amorphous Si40O40N18C10H14 cell representing SiOCN with 11 at.% H, reaction Si-N + H2 → Si-H + H-N of one molecule with one Si-N bond, at one 1.77 Å bond picked as typical, with the attacked Si bonded to 1 O, 2 N and 1 C, and the leaving N to 3 Si at angles of 107° and 122° to the bond; r2SCAN+rVV10 (remark: this method missed its lab check on reaction energies; the glass is a bond-switching model; the attacked bond doesn't fully break); reaction free energy ΔG (T = 25 °C, p = 1 bar for each gas): 2.05 eV; reaction free energy ΔG (T = 400 °C, p = 1 bar for each gas): 2.57 eV; reaction free energy ΔG (T = 900 °C, p = 1 bar for each gas): 3.27 eV
amorphous SiC:H dielectric whose H atomic fraction is 42% (represented by Si40C44H60), reaction Si-CH3 + H2O → Si-OH + CH4 of one molecule with one Si-CH3 bond, at one 1.89 Å bond picked for a low product, with the attacked Si bonded to 3 C and 1 Si, and the leaving C to 3 H and 1 Si at angles of 107°, 107° and 119° to the bond; r2SCAN+rVV10 (remark: this method missed its lab check on reaction energies; the glass is a bond-switching model); ΔG of reaction with the byproduct outgassed at 25 °C, 1 bar per gas: -1.31 eV; ΔG of reaction with the byproduct outgassed at 400 °C, 1 bar per gas: -1.27 eV; ΔG of reaction with the byproduct outgassed at 900 °C, 1 bar per gas: -1.20 eV
a-HfSiO4, reaction Si-O + H2 → Si-H + H-O of one molecule with one Si-O bond, at one 1.61 Å bond picked as typical, with the attacked Si bonded to 4 O, and the leaving O to 2 Si at an angle of 136° to the bond; r2SCAN+rVV10 (remark: this method missed its lab check on reaction energies; a learned potential made the glass; other bonds change too; the search is unsure in glasses with a metal; the attacked bond doesn't fully break); reaction free energy ΔG (T = 25 °C, p = 1 bar for each gas): 2.35 eV; reaction free energy ΔG (T = 400 °C, p = 1 bar for each gas): 2.83 eV; reaction free energy ΔG (T = 900 °C, p = 1 bar for each gas): 3.48 eV
amorphous silicon oxycarbide with 9% C and no H (modelled as Si42C10O64), reaction Si-O + H2O → Si-OH + H-O of one molecule with one Si-O bond, at one 1.61 Å bond picked as typical, with the attacked Si bonded to 4 O, and the leaving O to 2 Si at an angle of 129° to the bond; r2SCAN+rVV10 (remark: this method missed its lab check on reaction energies; the glass is a bond-switching model; the attacked bond doesn't fully break); reaction free energy ΔG (T = 25 °C, p = 1 bar for each gas): 0.88 eV; reaction free energy ΔG (T = 400 °C, p = 1 bar for each gas): 1.50 eV; reaction free energy ΔG (T = 900 °C, p = 1 bar for each gas): 2.28 eV
carbon-doped oxide (SiCOH) with two CH3 for every three Si (amorphous Si27C18O45H54 model), reaction Si-O + CH3OH → Si-OCH3 + H-O of one molecule with one Si-O bond, at one 1.62 Å bond picked as typical, with the attacked Si bonded to 4 O, and the leaving O to 2 Si at an angle of 139° to the bond; r2SCAN+rVV10 (remark: this method missed its lab check on reaction energies; the glass is a bond-switching model); reaction free energy ΔG (T = 25 °C, p = 1 bar for each gas): 0.61 eV; reaction free energy ΔG (T = 400 °C, p = 1 bar for each gas): 1.28 eV; reaction free energy ΔG (T = 900 °C, p = 1 bar for each gas): 2.11 eV
amorphous SiO2 with one OH group to six Si (modelled as Si36O75H6), reaction Si-O + HF → Si-F + H-O of one molecule with one Si-O bond, at one 1.61 Å bond picked as typical, with the attacked Si bonded to 4 O, and the leaving O to 2 Si at an angle of 156° to the bond; r2SCAN+rVV10 (remark: this method missed its lab check on reaction energies; the glass is a bond-switching model; the attacked bond doesn't fully break); reaction free energy ΔG (T = 25 °C, p = 1 bar for each gas): 0.49 eV; reaction free energy ΔG (T = 400 °C, p = 1 bar for each gas): 1.09 eV; reaction free energy ΔG (T = 900 °C, p = 1 bar for each gas): 1.86 eV
a-SiCN:H with 39 at.% H (modeled as Si36N22C28H54), reaction Si-H + HF → Si-F + H2 of one molecule with one Si-H bond, at one 1.47 Å bond picked as typical, with the attacked Si bonded to 1 H and 3 N, and the leaving H to 1 Si; r2SCAN+rVV10 (remark: this method missed its lab check on reaction energies; the glass is a bond-switching model); ΔG of reaction with the byproduct outgassed at 25 °C, 1 bar per gas: -1.56 eV; ΔG of reaction with the byproduct outgassed at 400 °C, 1 bar per gas: -1.47 eV; ΔG of reaction with the byproduct outgassed at 900 °C, 1 bar per gas: -1.39 eV
organosilicate glass (SiCOH) with CH2 as a quarter of its bridges (modelled as Si32C16O48H32), reaction Si-O + HCl → Si-Cl + H-O of one molecule with one Si-O bond, at one 1.63 Å bond picked for a low transition state, with the attacked Si bonded to 3 O and 1 C, and the leaving O to 2 Si at an angle of 130° to the bond; r2SCAN+rVV10 (remark: this method missed its lab check on reaction energies; the glass is a bond-switching model; the attacked bond doesn't fully break); reaction free energy ΔG (T = 25 °C, p = 1 bar for each gas): 1.10 eV; reaction free energy ΔG (T = 400 °C, p = 1 bar for each gas): 1.69 eV; reaction free energy ΔG (T = 900 °C, p = 1 bar for each gas): 2.43 eV